Calculated properties

DFT (r2SCAN) run on AlSiSr(10-10) surface in P-6m2, top layer Sr, then Si finished: E_vac − E_F = 1.71 eV
DFT (r2SCAN) run on AlN in P63mc, Br migration by the interstitial mechanism, wurtzite, charge +1 (remark: In r2SCAN another form that isn't compact lies up to 0.2 eV below the one that the barrier counts from) finished: E_m (3D) = 1.67 eV
hybrid DFT (HSE06) run on Na5VO5 in Pbcm, (100) surface, ending in half a plane of Na2O2 over 2 O, from the bulk band edges finished: E_vac − E_CBM = 0.92 eV
DFT (r2SCAN) run on Nb1.5Ta0.5O5 in C2/c, disordered solid solution finished: formation energy from the elements = -2.94 eV atom⁻¹
hybrid DFT (HSE06) run on m-O2Zr, germanium–strontium defect pair (Ge_Zr–Sr_Zr) (remark: the host may rearrange around Ge_Zr–Sr_Zr(0); the host may rearrange around Sr_Zr(0)) finished: E_b for neutral pair from neutral constituents (positive = bound) = 1.21 eV
DFT (r2SCAN) run on L12 FePd3 in Pm-3m, (110) surface, ending in half a plane of FePd over 2 Pd finished: outward relaxation of surface Fe atoms relative to the slab center = -0.30 Å, outward relaxation of surface Pd atoms relative to the slab center = -0.10 Å
DFT (r2SCAN) run on Ba4Ga2O7 in P21/c finished: computed E_g^dir = 4.16 eV
DFT (r2SCAN) run on B2Fe4MnSi(101) surface in I4/mcm, top layer half a plane of Si, then Fe finished: γ_surf = 2.61 J m⁻²
r2SCAN with HSE06 band edges run on AlO6Y3 in Cmc21, yttrium self-interstitial (Y_i), in the growth that favours it most finished: E_form (E_F at midgap) = 2.91 eV
r2SCAN+rVV10 with HSE06 band edges run on KSb in P21/c, carbon substitutional on antimony (C_Sb), site 4e at 0.32 0.6 0.29 finished: number of unpaired electrons (q = +1) = 0.00, number of unpaired electrons (q = 0) = 1, number of unpaired electrons (q = -1) = 0.00
r2SCAN with HSE06 band edges run on tetragonal CaO4W, calcium antisite on the tungsten site (Ca_W) (remark: further charges may be stable) finished: number of unpaired electrons (q = +4) = 0.00, number of unpaired electrons (q = +2) = 2, number of unpaired electrons (q = +1) = 1, number of unpaired electrons (q = 0) = 0.00, number of unpaired electrons (q = -1) = 1, number of unpaired electrons (q = -2) = 0.00
DFT (r2SCAN) run on SiTa2V3(10-10) surface in P63/mmc, top layer 2 Si, then 2 V finished: E_vac − E_F = 4.75 eV